First-principles data

| compound | space group | theory | bulk modulus K [GPa] |
|---|---|---|---|
| Ba2NbO4 | I4/mmm | PBEsol | 124 |